First-principles data

cubic Sc<sub>4</sub>Si<sub>3</sub> (scandium silicide) (I-43d, No. 220), V<sub>Si</sub><sup>×</sup>, 28-atom cell; PBEsol; DOS near E<sub>F</sub> (about ±0.4 eV): 0.720 states/eV per atom
Sr3Al11 (C2/m), Tl substituting for Al (12-fold site), 1 in 22; LDA; DOS near E<sub>F</sub> (about ±0.4 eV): 0.391 states/eV per atom
cubic Ti<sub>2</sub>Ir<sub>6</sub>B (titanium iridium boride) (Fm-3m, No. 225); optB88-vdW; DOS near E<sub>F</sub> (about ±0.4 eV): 0.405 states/eV per atom
Mg3Pt12Ag (P4/mmm), neutral Pt vacancy (site 3 of 5), 32-atom cell; HSE06; DOS near E<sub>F</sub> (about ±0.4 eV): 0.600 states/eV per atom
tetragonal La<sub>5</sub>Ag<sub>3</sub> intermetallic (P4/mmm, No. 123), Hf<sub>La</sub> (next to 8 Ag and 6 La), 1 in 20; PBEsol; DOS near E<sub>F</sub> (about ±0.4 eV): 1.158 states/eV per atom
tetragonal ScAu<sub>4</sub>Zn<sub>3</sub> intermetallic (P4/mmm, No. 123); r2SCAN+SOC; DOS near E<sub>F</sub> (about ±0.4 eV): 0.343 states/eV per atom
B2 AlPd (Pm-3m, No. 221), Pb<sub>Al</sub>, 1 in 16; AM05; DOS near E<sub>F</sub> (about ±0.4 eV): 0.343 states/eV per atom
monoclinic Pt<sub>4</sub>Cu intermetallic (C2/m, No. 12), Cd<sub>Cu</sub>, 1 in 6; HSE06 (remark: doubtful: the average over energy may be far from the value at the Fermi level itself, and can even change the other way); DOS near E<sub>F</sub> (about ±0.4 eV): 0.643 states/eV per atom
tetragonal TiAgZnIn intermetallic (P4mm, No. 99), Sn<sub>In</sub>, 1 in 8; mBEEF; DOS near E<sub>F</sub> (about ±0.4 eV): 0.519 states/eV per atom
trigonal Al<sub>3</sub>CuNiPdY<sub>3</sub> (P3, No. 143), V<sub>Y</sub><sup>×</sup>, 27-atom cell; r2SCAN+rVV10; DOS near E<sub>F</sub> (about ±0.4 eV): 0.643 states/eV per atom
trigonal TiVInC (titanium vanadium indium carbide) (P-3m1, No. 164), Sn<sub>In</sub>, 1 in 8; HISS; DOS near E<sub>F</sub> (about ±0.4 eV): 0.346 states/eV per atom
PtV<sub>2</sub>Te<sub>6</sub> (platinum vanadium telluride), As<sub>Te</sub> (next to 1 Pt and 2 V) in a sheet, 1 in 18; PBEsol; DOS near E<sub>F</sub> (about ±0.4 eV): 0.608 states/eV per atom; DOS spin polarization near E<sub>F</sub>: -7.24 %; maximum local spin moment: 0.937 Bohr magnetons
cubic MgLaCuGa intermetallic (F-43m, No. 216), In<sub>Mg</sub>, 1 in 8; r2SCAN+rVV10+SOC; DOS near E<sub>F</sub> (about ±0.4 eV): 0.408 states/eV per atom
hexagonal Mg<sub>4</sub>Zn<sub>3</sub> intermetallic (P6/mmm, No. 191), V<sub>Zn</sub><sup>×</sup>, 42-atom cell; rev-vdW-DF2; DOS near E<sub>F</sub> (about ±0.4 eV): 0.326 states/eV per atom
tetragonal Sr<sub>2</sub>Zn<sub>4</sub>GaSn<sub>3</sub> intermetallic (P-4m2, No. 115), Sb<sub>Sn</sub> (4-fold site), 1 in 12; PBEsol; DOS near E<sub>F</sub> (about ±0.4 eV): 0.243 states/eV per atom
β-Nb<sub>2</sub>C; vdW-DF3-opt2; DOS near E<sub>F</sub> (about ±0.4 eV): 0.509 states/eV per atom